Calculated properties

HfTi3O5 (P2_1, no. 4) by r²SCAN+U => magnetization M 0.00 Bohr magnetons per atom
GeIrO4 (Cmmm, no. 65) by r2SCAN meta-GGA => density ρ 9.02 g/cm^3, signed distance to the hull of all other phases (positive above) 99 meV atom⁻¹, energy of cohesion 5.01 eV/atom, electronic density of states at the Fermi level N(E_F) 0.24 per eV per atom
SrCu3SbO5 (P-1) by r2SCAN meta-GGA => density ρ 5.58 g/cm^3, signed distance to the hull of all other phases (positive above) 94 meV atom⁻¹, energy of cohesion 4.44 eV/atom
Cr2Mn4GeSiC2 (Amm2, no. 38) by r2SCAN meta-GGA => magnetization M 0.00 Bohr magnetons per atom
Ti2Mo2C3 (101) (C2/m, no. 12) by r2SCAN meta-GGA => surface energy per unit area 2.21 J/m2
PtCu2P2 (P-1, no. 2) by r²SCAN+rVV10 => ΔH_f -0.39 eV/atom
NbCrCo2 (Fm-3m, no. 225) by r2SCAN meta-GGA => largest atom-resolved magnetic moment 2.62 μ_B, magnetic polarization J 1.11 T, absolute DOS spin polarization at E_F 90 %, energetic preference for ferromagnetism over the lowest-lying alternative ordering 64 meV per magnetic atom
BiCu3O4 (P-1, no. 2) by r²SCAN+rVV10 => atomic volume 13.1 Å³ per atom
AgNiFe4F15 (P2_1/m, no. 11) by r²SCAN+U => density ρ 4.05 g/cm^3
FeB3 (P2_1/m, no. 11) by r2SCAN meta-GGA => atomic volume 7.3 Å³ per atom
Nb3VN4 (P6_3/mmc, no. 194) by r2SCAN meta-GGA => ΔH_f -1.31 eV/atom
CaTaWC (Amm2) by r2SCAN meta-GGA => atomic volume 19.5 Å³ per atom